{"formula": "the (0001) twin boundary in WC-type TaN", "case": "pulled along its normal at 0 K with the lateral lattice held, 16-site bicrystal 2.9 Å across at its narrowest with boundaries 11 Å apart, 520 eV cutoff, strain counted from the clean bicrystal's length, tension positive", "xc": "RPBE", "tensile stress at 0% strain [GPa]": 0.1, "tensile stress at 3% strain [GPa]": 20.3, "tensile stress at 6% strain [GPa]": 37.4, "tensile stress at 9% strain [GPa]": 51.8, "tensile stress at 12% strain [GPa]": 63.8, "tensile stress at 15% strain [GPa]": 73.7}
{"formula": "fcc Cu Σ5(210)[001] STGB (Mo on a host site at the boundary)", "case": "one Mo atom per 0.14 nm² of boundary, pulled along its normal at 0 K with the lateral lattice held, 30-site bicrystal 3.6 Å across at its narrowest with boundaries 12 Å apart, strain counted from the clean bicrystal's length, tension positive", "xc": "RPBE", "tensile stress at 18% strain [GPa]": 15.3, "tensile stress at 21% strain [GPa]": 16.0, "tensile stress at 24% strain [GPa]": 16.4, "tensile stress at 27% strain [GPa]": 16.6, "tensile stress at 27.75% strain [GPa]": 16.7, "tensile stress at 28.5% strain [GPa]": 16.6}